{"compound": "reaction H2O* + O* → 2 OH* on Si-terminated TaSi2(10-12) precovered with 11.8 O per nm²", "system": "supercell area of 1.53 nm²", "method": "harmonic transition-state theory on r2SCAN+rVV10//rev-vdW-DF2", "remark": "the same calculation in rev-vdW-DF2 missed its lab check on clean surfaces' barriers; the surface itself rearranges; the layer rearranges into a lower form than its reference; the layer has a lower arrangement that the search missed; the barrier may be too low, as DFT didn't follow the whole path", "200 °C forward rate constant per site at unit coverages, log10(k/s⁻¹)": 7.1, "300 °C forward rate constant per site at unit coverages, log10(k/s⁻¹)": 8.0, "400 °C forward rate constant per site at unit coverages, log10(k/s⁻¹)": 8.7, "log10 of the site-normalized backward rate constant in s⁻¹ at unit coverages, 300 °C": -6.6}
{"compound": "Si2Cl6* dissociation to SiCl2SiCl3* and Cl* on the Co/Si-terminated CoSi(100) surface at a preadsorbed CH2CHCH2 coverage of 2.6 nm⁻²", "system": "supercell area of 1.17 nm²", "method": "harmonic transition-state theory on RPBE//rev-vdW-DF2", "remark": "it may split as it lands; may be too fast, as any rise to the separated fragments isn't counted; the reactant is unbound in this method, so this means little", "log₁₀ of the forward rate constant kf (s⁻¹) at 200 °C": 11.3, "log₁₀ of the forward rate constant kf (s⁻¹) at 300 °C": 11.5, "log₁₀ of the forward rate constant kf (s⁻¹) at 400 °C": 11.7}
{"compound": "elementary step AlH3I* → AlH3* + I* on the Al/Cu-terminated θ-CuAl2(101) surface", "method": "harmonic transition-state theory on r2SCAN+rVV10//rev-vdW-DF2", "remark": "the same calculation in rev-vdW-DF2 missed its lab check on barriers", "log₁₀ of the forward rate constant kf (s⁻¹) at 200 °C": 9.9, "log₁₀ of the forward rate constant kf (s⁻¹) at 300 °C": 10.4, "log₁₀ of the forward rate constant kf (s⁻¹) at 400 °C": 10.7, "log10 of the site-normalized backward rate constant in s⁻¹ at unit coverages, 300 °C": 8.1}
{"compound": "the reaction CH3CHCH3* → CH3CHCH2* + H* on Si/Ti-terminated Ti5Si3(0001)", "method": "harmonic transition-state theory on r2SCAN+rVV10//rev-vdW-DF2", "remark": "the same calculation in rev-vdW-DF2 missed its lab check on barriers; run without spin, with rev-vdW-DF2's change with spin added; the program warned about an electronic state; the barrier may be too low, as DFT didn't follow the whole path", "log₁₀ of the forward rate constant kf (s⁻¹) at 200 °C": 5.0, "log₁₀ of the forward rate constant kf (s⁻¹) at 300 °C": 6.4, "log₁₀ of the forward rate constant kf (s⁻¹) at 400 °C": 7.3, "log10 of the site-normalized backward rate constant in s⁻¹ at unit coverages, 300 °C": -2.3}
{"compound": "reaction Rh(Cp)* → Rh(cyclo[CCHCHCHCH])* + H* on Al/Rh-terminated RhAl(110) precovered with 3.0 Cl per nm²", "system": "supercell area of 1.01 nm²", "method": "harmonic transition-state theory on rev-vdW-DF2", "remark": "this method missed its lab check on clean surfaces' barriers", "log₁₀ of the forward rate constant kf (s⁻¹) at 200 °C": -0.5, "log₁₀ of the forward rate constant kf (s⁻¹) at 300 °C": 1.8, "log₁₀ of the forward rate constant kf (s⁻¹) at 400 °C": 3.4, "log10 of the site-normalized backward rate constant in s⁻¹ at unit coverages, 300 °C": 4.4}
{"compound": "reaction WHCp2* → WH(Cp)* + (Cp)* on W(110)", "method": "harmonic transition-state theory on r2SCAN+rVV10//rev-vdW-DF2", "remark": "the same calculation in rev-vdW-DF2 missed its lab check on barriers; an adsorbate's ring lies on the surface, and has nearly left its metal", "log₁₀ of the forward rate constant kf (s⁻¹) at 200 °C": 9.9, "log₁₀ of the forward rate constant kf (s⁻¹) at 300 °C": 10.4, "log₁₀ of the forward rate constant kf (s⁻¹) at 400 °C": 10.7}
{"compound": "the reaction Si3H8* → SiH3SiH2* + SiH3* on Ni-terminated δ-Ni2Si(100) (axes b < a < c) precovered with 5.7 CO per nm²", "system": "1.05 nm² cell", "method": "harmonic transition-state theory on r2SCAN+rVV10//rev-vdW-DF2", "remark": "the same calculation in rev-vdW-DF2 missed its lab check on clean surfaces' barriers; the layer rearranges into a higher form than its reference, and a lower one may exist; it may split as it lands; the barrier may be too high, as the path starts above the reactants' lowest state", "log₁₀ of the forward rate constant kf (s⁻¹) at 200 °C": 1.7, "log₁₀ of the forward rate constant kf (s⁻¹) at 300 °C": 3.4, "log₁₀ of the forward rate constant kf (s⁻¹) at 400 °C": 4.6}
{"compound": "AlH2–aminoalkoxide bond scission, AlH2(dmap)* → AlH2* + dmap*, on the aluminum-terminated Ni2Al3(10-11) surface", "system": "dmap: 1-dimethylamino-2-propoxide", "method": "harmonic transition-state theory on RPBE//rev-vdW-DF2", "remark": "the surface itself rearranges; the barrier may be too low, as DFT didn't follow the whole path; DFT didn't follow the whole path", "log₁₀ of the forward rate constant kf (s⁻¹) at 200 °C": -2.0, "log₁₀ of the forward rate constant kf (s⁻¹) at 300 °C": 0.7, "log₁₀ of the forward rate constant kf (s⁻¹) at 400 °C": 2.5, "log10 of the site-normalized backward rate constant in s⁻¹ at unit coverages, 300 °C": 1.8, "log₁₀ of the surface reaction probability per collision from the gas phase at 300 °C": -6.8}
{"compound": "HCOOH* dissociation into HCOO* + H* on the Ru(10-15) surface at an acac coverage of 1.8 nm⁻²", "system": "1.69 nm² cell, acac: acetylacetonate", "method": "harmonic transition-state theory on optB88-vdW//rev-vdW-DF2", "remark": "the same calculation in rev-vdW-DF2 missed its lab check on clean surfaces' barriers; the barrier may be far too high, as the path may not begin at the reactant's lowest pose", "log₁₀ of the forward rate constant kf (s⁻¹) at 200 °C": 11.1, "log₁₀ of the forward rate constant kf (s⁻¹) at 300 °C": 11.6, "log₁₀ of the forward rate constant kf (s⁻¹) at 400 °C": 12.0, "log10 of the site-normalized backward rate constant in s⁻¹ at unit coverages, 300 °C": -0.1}
{"compound": "reaction Rh(Me-amd)(CO)2* → Rh(CO)2* + Me-amd* on Rh(111) precovered with 15.9 Zn per nm²", "system": "1.57 nm² cell, Me-amd: N,N'-dimethylacetamidinate", "method": "harmonic transition-state theory on r2SCAN+rVV10//rev-vdW-DF2", "remark": "the same calculation in rev-vdW-DF2 missed its lab check on clean surfaces' barriers; the saddle is mainly another motion than the bond's breaking; the slab's lower magnetic state isn't used; may be too fast, as any rise to the separated fragments isn't counted", "log₁₀ of the forward rate constant kf (s⁻¹) at 200 °C": 10.9, "log₁₀ of the forward rate constant kf (s⁻¹) at 300 °C": 11.2, "log₁₀ of the forward rate constant kf (s⁻¹) at 400 °C": 11.4, "log₁₀ of the surface reaction probability per collision from the gas phase at 300 °C": 0.0}
{"compound": "reaction AlH(N(CH3)2)* → Al(N(CH3)2)* + H* at aluminum-terminated NiAl(100)", "method": "harmonic transition-state theory on r2SCAN+rVV10//rev-vdW-DF2", "remark": "the same calculation in rev-vdW-DF2 missed its lab check on barriers", "log₁₀ of the forward rate constant kf (s⁻¹) at 200 °C": 9.2, "log₁₀ of the forward rate constant kf (s⁻¹) at 300 °C": 9.9, "log₁₀ of the forward rate constant kf (s⁻¹) at 400 °C": 10.5, "log10 of the site-normalized backward rate constant in s⁻¹ at unit coverages, 300 °C": 8.6}
{"compound": "the reaction CCHCHCHCHC* → CCHCHCCHC* + H* on Al/Ru-terminated RuAl(110)", "method": "harmonic transition-state theory on r2SCAN+rVV10//rev-vdW-DF2", "remark": "the same calculation in rev-vdW-DF2 missed its lab check on barriers; the slab's lower magnetic state isn't used", "log₁₀ of the forward rate constant kf (s⁻¹) at 200 °C": 5.6, "log₁₀ of the forward rate constant kf (s⁻¹) at 300 °C": 7.0, "log₁₀ of the forward rate constant kf (s⁻¹) at 400 °C": 7.9, "log10 of the site-normalized backward rate constant in s⁻¹ at unit coverages, 300 °C": 6.2}